First-principles data

When 3C-SiC (uniaxial strain ∥ [001]: -1%) is calculated with DFT-LDA, the calculated VBM–CBM gap is 1.2 eV. In experiments on unstrained SiC (3C, F-43m), the band gap is 2.2 eV (bulk).